Calculated properties

rhombohedral SnIn3Ni4Ti4Li3 (R3m) was studied in hybrid DFT (HSE06), where its calculated direct gap E_g^dir equals 0.81 eV.